Crystal  Case  Theory  Remark  Result
hydroxylated α-cristobalite SiO2(101) (single silanols, 4.9 OH/nm²)  band of the O-H stretch of OH bonded to Hf (the highest in wavenumber of 3 such; one mode per cell) at the reacting site before the step Hf-O-H* + Ti(OMe)4 → Hf-O-Ti(OMe)3* + MeOH (earlier: HfCl4 binds at O-H and loses Cl as HCl, then H2O replaces the grafted group's Cl with OH, releasing HCl (three times)), simulation cell of 1.6 nm²  r2SCAN+rVV10  -  ⟨d⟩ of the stretching bonds 0.954 angstrom; k∥ (Cartesian, interatomic, along the bond) 53.3 eV/Å²
β-Si3N4(0001) with 6.0 NH2 and 6.0 NH per nm²  band of the antisymmetric N-H stretch of weakly hydrogen-bonded NH2 bonded to Si (5 modes per cell) at the reacting site before the step N-MoF5* + NH3 → N-MoF4(NH2)* + HF (earlier: MoF6 binds at N-H and loses F as HF; one surface proton had also moved), 1.5 nm² cell  rev-vdW-DF2  -  ⟨d⟩ of the stretching bonds 1.020 angstrom
hydroxyl-terminated monoclinic HfO2(-111) with 2.3 terminal and 2.3 bridged OH per nm²  band of the O-H stretch of hydrogen-bonded OH bonded to two Hf (2 modes per cell) at the reacting site before the step O-H* + Si(nPr)Cl3 → O-Si(nPr)Cl2* + HCl, simulation cell of 1.3 nm²  PBEsol  -  ⟨d⟩ of the stretching bonds 1.030 angstrom
bare Ru(0001) surface  band of the antisymmetric Mo-O stretch of O bonded to Mo and Ru (one mode per cell) at the reacting site before the step MoO2Cl* → MoO2* + Cl* (earlier: MoO2Cl2 dissociates at its bond to Cl), simulation cell of 1.0 nm²  r2SCAN+rVV10  -  ⟨d⟩ of the stretching bonds 1.778 angstrom; k∥ (Cartesian, interatomic, along the bond) 28.6 eV/Å²
bare W(110)  band of the C-C stretch of CH2 bonded to C and Ru (mixed with the C-C stretch of CH3 bonded to C; one mode per cell) at the reacting site after the step Ru(dmbd)(CO)3 → Ru(dmbd)(CO)2* + CO* (dmbd = 2,3-dimethylbutadiene), 1.1 nm² cell  PBEsol  the product may have lower forms  ⟨d⟩ of the stretching bonds 1.428 angstrom
bare Mo(110) surface  band of the Si-H stretch of SiH bonded to four Mo (one mode per cell) at the reacting site before the step SiH2* → SiH* + H* (earlier: SiH4 dissociates at its bond to H, then the fragment gives H to the face), simulation cell of 1.1 nm²  PBEsol  -  ⟨d⟩ of the stretching bonds 1.501 angstrom
p(2×2)-O on Ir(111) at a quarter monolayer in fcc hollows  band of the symmetric C-H stretch of CH3 bonded to C (one mode per cell) at the reacting site after the step Ru(EtCp)2 → C14H17Ru* + H* (Ru(EtCp)2 dissociates at a C-H bond of an ethyl's CH3), simulation cell of 1.0 nm²  rev-vdW-DF2  the product may have lower forms  ⟨d⟩ of the stretching bonds 1.103 angstrom
amorphous InGaZnO4 with 6.9 OH per nm²  band of the antisymmetric Si-O stretch of O bonded to Ga and Si (mixed with the Ga-O stretch of O bonded to Ga and Si; one mode per cell) at the reacting site after the step O-H* + O-SiH2(NEt2)* → (O)2SiH2* + HNEt2 (earlier: SiH2(NEt2)2 binds at O-H and loses NEt2 as HNEt2), 1.2 nm² cell  rev-vdW-DF2  one small patch, and a learned potential made the glass; the product may have lower forms  ⟨d⟩ of the stretching bonds 1.646 angstrom
H/Si(110) (H-capped everywhere but the reacting site)  band of the Si-H stretch of SiH bonded to three Si (2 modes per cell) beside the reacting site before the step Ge2H6(g) → GeH3* + GeH3* (at two bonded surface atoms (bare Si and bare Ge)), simulation cell of 1.3 nm²  PBEsol  -  ⟨d⟩ of the stretching bonds 1.509 angstrom
(SH + H)/Ge(100)-(2×1) with one pair on every dimer and all pairs oriented alike along the row  band of the antisymmetric Hf-Cl stretch of Cl bonded to Hf (one mode per cell) at the reacting site after the step S-H* + HfCl4 → S-HfCl3* + HCl, simulation cell of 1.3 nm²  PBEsol  the product may have lower forms  ⟨d⟩ of the stretching bonds 2.379 angstrom
hydroxylated α-Al2O3(0001) (15.3 bridging OH/nm²)  band of the O-H stretch of hydrogen-bonded OH bonded to two Al (one mode per cell) at the reacting site after the step O-H* + SiH3(NSi2H6) → O-SiH3* + disilazane, simulation cell of 1.4 nm²  PBEsol  the product may have lower forms  ⟨d⟩ of the stretching bonds 0.975 angstrom
bare Al(111) surface  band of the C-O stretch of CO bonded to Al (mixed with the C-O stretch of CO bonded to Ru; one mode per cell) at the reacting site after the step Ru(dmbd)(CO)3 → Ru(dmbd)(CO)2* + CO* (dmbd = 2,3-dimethylbutadiene), simulation cell of 1.1 nm²  rev-vdW-DF2  the product may have lower forms  ⟨d⟩ of the stretching bonds 1.159 angstrom